{"formula": "Ru4Ir6Sb11Te9", "sg": "P1", "xc": "r²SCAN+rVV10", "V/N [Å^3/atom]": 22.2}
{"formula": "Pd29Se4", "sg": "P-42m, No. 111", "xc": "r²SCAN+rVV10", "V/N [Å^3/atom]": 16.2}
{"formula": "V4W5Mo3O34", "sg": "P1, No. 1", "xc": "r²SCAN+rVV10", "V/N [Å^3/atom]": 12.6}
{"formula": "ScZrFe3Al", "sg": "P6_3mc, No. 186", "xc": "DFT (r2SCAN)", "V/N [Å^3/atom]": 15.2}
{"formula": "Ca7ZnMn8Te8O48", "sg": "P312", "xc": "r²SCAN+U", "V/N [Å^3/atom]": 12.2}
{"formula": "HfAl", "sg": "P4/mmm, No. 123", "xc": "DFT (r2SCAN)", "V/N [Å^3/atom]": 18.6}
{"formula": "Ca2Cd15Al2Si6O32", "sg": "P-1, No. 2", "xc": "DFT (r2SCAN)", "V/N [Å^3/atom]": 13.3}
{"formula": "Ta3InB3", "sg": "Imma, No. 74", "xc": "DFT (r2SCAN)", "V/N [Å^3/atom]": 13.2}